compound, symmetry, theory, result
Y₄MgSe₅, I4/m, r²SCAN, "electrons per atom (filled shells, Y 4d) 2.2; electrons per atom (filled shells, Se 4p) 4.8; band centre from the Fermi level (filled shells, Se 4p) -5.21 eV"
Ni₂GeSe₄, Pnma, r²SCAN, "electrons per atom (filled shells, Ni 3d) 8.5; band centre from the valence band top (filled shells, Ni 3d) -2.40 eV; electrons per atom (filled shells, Ge 4s) 1.3; band centre from the valence band top (filled shells, Ge 4s) -9.94 eV; electrons per atom (filled shells, Ge 4p) 2.2; electrons per atom (filled shells, Se 4p) 4.6"
NiThF₆, Fm3̄m, r²SCAN+U, "electrons per atom (filled shells, F 2p) 5.5; band centre from the valence band top (filled shells, F 2p) -2.65 eV"
D022 NbAl₃, -, r²SCAN, "electrons per atom (filled shells, Nb 4d) 4.8; band centre from the Fermi level (filled shells, Nb 4d) -2.21 eV; electrons per atom (filled shells, Al 3p) 2.1; band centre from the Fermi level (filled shells, Al 3p) -3.84 eV"
inverse spinel MgGa2O4, Imma, r²SCAN, "electrons per atom (filled shells, Ga 4s) 0.5; band centre from the valence band top (filled shells, Ga 4s) -5.38 eV; electrons per atom (filled shells, Ga 4p) 0.8; band centre from the valence band top (filled shells, Ga 4p) -3.24 eV; electrons per atom (filled shells, O 2p) 5.1; band centre from the valence band top (filled shells, O 2p) -2.05 eV"
PdZr₆N₄, Cmcm, r²SCAN, "electrons per atom (filled shells, Pd 4d) 9.1; band centre from the Fermi level (filled shells, Pd 4d) -4.05 eV; electrons per atom (filled shells, Zr 4d) 2.7; band centre from the Fermi level (filled shells, Zr 4d) -3.14 eV; electrons per atom (filled shells, N 2p) 4.1; band centre from the Fermi level (filled shells, N 2p) -5.16 eV"
Pt₂Ag₇Au₂, C2/m, r²SCAN, "electrons per atom (filled shells, Pt 5d) 9.3; band centre from the Fermi level (filled shells, Pt 5d) -2.33 eV; electrons per atom (filled shells, Ag 4d) 9.9; band centre from the Fermi level (filled shells, Ag 4d) -4.43 eV; electrons per atom (filled shells, Au 5d) 9.8; band centre from the Fermi level (filled shells, Au 5d) -4.46 eV"
Rb₄HgBi₂, R3̄m, r²SCAN+rVV10, "electrons per atom (filled shells, Rb 4p) 6.0; band centre from the valence band top (filled shells, Rb 4p) -12.08 eV; electrons per atom (filled shells, Hg 5d) 9.9; band centre from the valence band top (filled shells, Hg 5d) -7.04 eV; electrons per atom (filled shells, Bi 6s) 1.8; band centre from the valence band top (filled shells, Bi 6s) -9.73 eV"
Ba₂NiPdIn₄, Amm2, r²SCAN, "electrons per atom (filled shells, In 5s) 1.3; band centre from the Fermi level (filled shells, In 5s) -5.50 eV; electrons per atom (filled shells, In 5p) 2.4; band centre from the Fermi level (filled shells, In 5p) -2.43 eV"
Cs₂NiVS₄, C2/c, r²SCAN+rVV10, "electrons per atom (filled shells, S 3p) 4.8; band centre from the valence band top (filled shells, S 3p) -3.06 eV"
SrRhGe₂, Cmcm, r²SCAN, "electrons per atom (filled shells, Rh 4d) 8.5; band centre from the Fermi level (filled shells, Rh 4d) -2.69 eV; electrons per atom (filled shells, Ge 4s) 1.5; band centre from the Fermi level (filled shells, Ge 4s) -8.76 eV; electrons per atom (filled shells, Ge 4p) 3.0; band centre from the Fermi level (filled shells, Ge 4p) -2.89 eV"
Fe₂Co₄AlSi, R3̄m, r²SCAN, "electrons per atom (filled shells, Si 3p) 3.3; band centre from the Fermi level (filled shells, Si 3p) -4.85 eV"
AuHfN, Pmmn, r²SCAN, "electrons per atom (filled shells, Au 5d) 9.6; band centre from the Fermi level (filled shells, Au 5d) -5.25 eV; electrons per atom (filled shells, Hf 5d) 2.2; band centre from the Fermi level (filled shells, Hf 5d) -4.92 eV; electrons per atom (filled shells, N 2p) 4.1; band centre from the Fermi level (filled shells, N 2p) -4.57 eV"
HfNb₂Sn, P4/mmm, r²SCAN, "electrons per atom (filled shells, Sn 5p) 2.9; band centre from the Fermi level (filled shells, Sn 5p) -3.39 eV"
Ba₂YAlTe₅, Cmc2₁, r²SCAN+rVV10, "electrons per atom (filled shells, Te 5p) 4.9; band centre from the valence band top (filled shells, Te 5p) -1.73 eV"
Sr₂Ag₃GaGe₄, P4̄m2, r²SCAN, "electrons per atom (filled shells, Ge 4s) 1.6; band centre from the Fermi level (filled shells, Ge 4s) -8.38 eV; electrons per atom (filled shells, Ge 4p) 3.2; band centre from the Fermi level (filled shells, Ge 4p) -2.77 eV"
Hg₂GeSe, Pmn2₁, r²SCAN+rVV10, "electrons per atom (filled shells, Hg 5d) 10; band centre from the Fermi level (filled shells, Hg 5d) -7.18 eV; electrons per atom (filled shells, Ge 4s) 1.8; band centre from the Fermi level (filled shells, Ge 4s) -7.58 eV; electrons per atom (filled shells, Ge 4p) 2.2; electrons per atom (filled shells, Se 4p) 4.3"
MnNbPdSe4, Cm, r²SCAN, "electrons per atom (filled shells, Se 4p) 4.5; band centre from the Fermi level (filled shells, Se 4p) -3.64 eV"
HfPdPt2, P4/mmm, r²SCAN, "electrons per atom (filled shells, Hf 5d) 2.8; band centre from the Fermi level (filled shells, Hf 5d) -4.60 eV; electrons per atom (filled shells, Pd 4d) 9.2; band centre from the Fermi level (filled shells, Pd 4d) -4.24 eV; electrons per atom (filled shells, Pt 5d) 9.0; band centre from the Fermi level (filled shells, Pt 5d) -4.45 eV"
Dy₂Ni₁₂P₇, P6̄, r²SCAN, "electrons per atom (filled shells, Dy 5d) 2.5; band centre from the Fermi level (filled shells, Dy 5d) -3.69 eV; electrons per atom (filled shells, Ni 3d) 8.8; band centre from the Fermi level (filled shells, Ni 3d) -2.47 eV; electrons per atom (filled shells, P 3p) 3.8; band centre from the Fermi level (filled shells, P 3p) -5.40 eV"
HoTiGe, P4/nmm, r²SCAN, "electrons per atom (filled shells, Ge 4p) 3.3; band centre from the Fermi level (filled shells, Ge 4p) -2.45 eV"
La₈RuIrPd₂, P2/m, r²SCAN, "electrons per atom (filled shells, Ir 5d) 7.9; band centre from the Fermi level (filled shells, Ir 5d) -2.98 eV; electrons per atom (filled shells, Pd 4d) 9.2; band centre from the Fermi level (filled shells, Pd 4d) -3.70 eV"
C19H15N3O, P-1, r²SCAN+rVV10, "electrons per atom (filled shells, C 2p) 2.7; band centre from the valence band top (filled shells, C 2p) -5.44 eV; electrons per atom (filled shells, H 1s) 0.7; band centre from the valence band top (filled shells, H 1s) -5.86 eV; electrons per atom (filled shells, O 2p) 4.1; band centre from the valence band top (filled shells, O 2p) -4.90 eV"
Ag₃SnP₇, P2₁/m, r²SCAN, "electrons per atom (filled shells, Ag 4d) 9.8; band centre from the valence band top (filled shells, Ag 4d) -4.71 eV; electrons per atom (filled shells, Sn 5s) 1.5; band centre from the valence band top (filled shells, Sn 5s) -7.59 eV; electrons per atom (filled shells, Sn 5p) 2.5; band centre from the valence band top (filled shells, Sn 5p) -3.86 eV"
ZrTiGa₆, P4/mmm, r²SCAN, "electrons per atom (filled shells, Ga 4p) 2.1; band centre from the Fermi level (filled shells, Ga 4p) -4.45 eV"
Ag3Zn4Ga2, P3m1, r²SCAN, "electrons per atom (filled shells, Ga 4p) 2.4; band centre from the Fermi level (filled shells, Ga 4p) -4.07 eV"
Sc₂Zn₃Ge, Fmmm, r²SCAN, "electrons per atom (filled shells, Ge 4p) 3.8; band centre from the Fermi level (filled shells, Ge 4p) -3.17 eV"
BaMg₃Pd₂, Cmcm, r²SCAN, "electrons per atom (filled shells, Ba 5p) 6.0; band centre from the Fermi level (filled shells, Ba 5p) -14.27 eV; electrons per atom (filled shells, Pd 4d) 9.7; band centre from the Fermi level (filled shells, Pd 4d) -3.07 eV"
Sc₆Rh₂Pd, Fmmm, r²SCAN, "electrons per atom (filled shells, Sc 3d) 1.8; band centre from the Fermi level (filled shells, Sc 3d) -1.62 eV; electrons per atom (filled shells, Rh 4d) 8.5; band centre from the Fermi level (filled shells, Rh 4d) -2.74 eV; electrons per atom (filled shells, Pd 4d) 9.3; band centre from the Fermi level (filled shells, Pd 4d) -3.77 eV"
BaZnBe₂O₄, P6̄2c, r²SCAN, "electrons per atom (filled shells, Ba 5p) 5.8; band centre from the valence band top (filled shells, Ba 5p) -10.52 eV; electrons per atom (filled shells, Zn 3d) 9.9; band centre from the valence band top (filled shells, Zn 3d) -5.28 eV; electrons per atom (filled shells, O 2p) 5.2; band centre from the valence band top (filled shells, O 2p) -2.30 eV"
Cm, Fm3̄m, r²SCAN, "electrons per atom (filled shells, Cm 6d) 2.2; band centre from the Fermi level (filled shells, Cm 6d) -1.18 eV; electrons per atom (filled shells, Cm 5f) 7.1; band centre from the Fermi level (filled shells, Cm 5f) -3.60 eV"
BaPbSiS₄, P2₁/m, r²SCAN+rVV10, "electrons per atom (filled shells, S 3p) 4.9; band centre from the valence band top (filled shells, S 3p) -1.85 eV"